F-terminated amorphous HfO2 (6.7 F nm⁻²), surface Hf atom (bonded to 5 O and F, and to F of the adsorbate; 3.2 Å below the adsorbate-free surface's top heavy atom) beside reacted ClF3 (split into ClF2 (on Hf) and F (on Hf)), adsorbed at a surface density of 0.84 × 10¹⁴ per cm² / r2SCAN on r2SCAN+rVV10 geometries (remark: one small patch, and a learned potential made the glass; the surface is metastable, as it has a lower form; other products may be lower) / ground-state Bader charge of Hf 2.71 e / Bader charge on Hf in the core-hole state, including the charge of the hole 2.87 e